Compound	Space group	Case	Theory	Remark	Result
rock-salt yttrium monoantimonide	No. 225	(001) surface, 12.2 Å film	revPBE	-	density of states within about 0.2 eV of the Fermi energy 0.137 states/eV per atom
Bi2Sb2Se3Te3	C2/m	-	PET-MAD-S 1.6+D3(BJ) (machine-learned potential)	-	volume per atom 30.8 Å³/atom
hexagonal ZrSiC2	No. 186	(10-10) surface, 8.5 Å film	PBEsol	-	calculated energy gap 0.23 eV
hexagonal SnSSe	No. 186	sheet, 1 layer	PBE+D3(BJ)	doubtful	E_vac − E_VBM 6.30 eV
orthorhombic titanium monosilicide	No. 65	neutral titanium-site vacancy, 32-atom cell, Ti-rich	r2SCAN	doubtful: it includes the strain energy of another functional's geometry	E_f 1.43 eV
monoclinic Sn2S3Se	No. 6	sheet, 1 layer	PBEsol+D3(BJ)	doubtful	conduction band minimum below the vacuum level 5.10 eV
ScZnInO4	R3m	-	PBEsol	-	average electron effective mass 0.25 m0
Cd3ZnSe4	Pc	-	r2SCAN	-	formation energy -0.77 eV per atom
monoclinic Al6N5P	No. 8	neutral aluminum-site vacancy (site 1 of 6), 36-atom cell, from the pure elements	PBE	-	E_f 1.91 eV
α-dirhodium trioxide	-	(0001) surface, 4.7 Å film	r2SCAN	doubtful: it includes the strain energy of another functional's geometry	E_surf 1.56 J m⁻²
monoclinic In2GaAlAs4	No. 8	(010) surface, 6.2 Å film	r2SCAN	-	conduction band minimum below the vacuum level 4.67 eV
rhombohedral HfZrCN	No. 160	neutral nitrogen-site vacancy, 28-atom cell	PBEsol	-	avg. 1NN radial relaxation around the defect (+ outward, − inward) 0.064 Å; maximum atomic displacement in the host lattice 0.068 Å
monoclinic Nb3Co8	No. 12	-	PBE	-	density of states within about 0.4 eV of the Fermi energy 1.168 states/eV per atom; spin polarization P close to the Fermi level -39.82 %; largest single-site spin moment (m_max) 0.981 μ_B
oP10-iron tetraboride	-	(001) surface, 4.5 Å film	PBE	doubtful	workfunction 5.36 eV
orthorhombic WTa2Al9	No. 69	-	PBE	-	density of states within about 0.4 eV of the Fermi energy 0.284 states/eV per atom
monoclinic SnGeSe2	No. 11	-	rev-vdW-DF2	-	formation energy -0.35 eV per atom